According to RPBE on r2SCAN geometries, Sn on Ru's site in amorphous Ru50Zr50 (mean over sites) (remark: not checked against measurements; a learned potential made the glass; some hops differ from the host atom's; sites were chosen for an easy hop of the host's atom) has a binding energy to a neighbouring Ru vacancy (positive if they attract) of 0.11 eV.
At the PBEsol on r2SCAN geometries level, an Nb atom occupying an Ru site in amorphous Ru50Zr50 (mean of the per-site values) (remark: not checked against measurements; a learned potential made the glass; some hops differ from the host atom's; sites were chosen for an easy hop of the host's atom) shows a binding energy to a neighbouring Ru vacancy (positive if they attract) of -0.32 eV.
At the r2SCAN level, Ge on Ru's site in amorphous Ru37Ta37N26 (mean over sites) (remark: not checked against measurements; a learned potential made the glass; some hops differ from the host atom's; only 1 site gave a value; sites were chosen for an easy hop of the host's atom) shows a binding energy to a neighbouring Ru vacancy (positive if they attract) of -0.17 eV.
At the PBEsol on r2SCAN geometries level, Ag on Ru's site in amorphous Ru50Ti50 (mean over sites) (remark: not checked against measurements; a learned potential made the glass; sites were chosen for an easy hop of the host's atom) shows a binding energy to a neighbouring Ru vacancy (positive if they attract) of 0.06 eV.
According to PBEsol on r2SCAN geometries, an Zr atom occupying an Ru site in amorphous Ru37Ta37N26 (mean of the per-site values) (remark: not checked against measurements; a learned potential made the glass; only 1 site gave a value; sites were chosen for an easy hop of the host's atom) has a binding energy to a neighbouring Ru vacancy (positive if they attract) of -0.40 eV.
According to RPBE on r2SCAN geometries, an Y atom occupying an Ru site in amorphous Ru70Ta30 (mean of the per-site values) (remark: not checked against measurements; a learned potential made the glass; some hops differ from the host atom's; only 1 site gave a value; sites were chosen for an easy hop of the host's atom) has a binding energy to a neighbouring Ru vacancy (positive if they attract) of 2.01 eV.
At the RPBE on r2SCAN geometries level, an Si atom occupying an Ru site in amorphous Ru72B28 (mean of the per-site values) (remark: not checked against measurements; a learned potential made the glass; some hops differ from the host atom's; sites were chosen for an easy hop of the host's atom) shows a binding energy to a neighbouring Ru vacancy (positive if they attract) of 0.09 eV.
According to PBEsol on r2SCAN geometries, an Bi atom occupying an Ru site in amorphous Ru70Ta30 (mean of the per-site values) (remark: not checked against measurements; a learned potential made the glass; only 1 site gave a value; sites were chosen for an easy hop of the host's atom) has a binding energy to a neighbouring Ru vacancy (positive if they attract) of 0.81 eV and a barrier to hop into a neighbouring Ru vacancy of 0.33 eV.
At the PBEsol on r2SCAN geometries level, an Pd atom occupying an Ru site in amorphous Ru50Zr50 (mean of the per-site values) (remark: not checked against measurements; a learned potential made the glass; sites were chosen for an easy hop of the host's atom) shows a binding energy to a neighbouring Ru vacancy (positive if they attract) of -0.02 eV and a barrier to hop into a neighbouring Ru vacancy of 0.84 eV.
According to RPBE on r2SCAN geometries, In on Ru's site in amorphous Ru80P20 (mean over sites) (remark: not checked against measurements; a learned potential made the glass; sites were chosen for an easy hop of the host's atom) has a binding energy to a neighbouring Ru vacancy (positive if they attract) of 0.51 eV.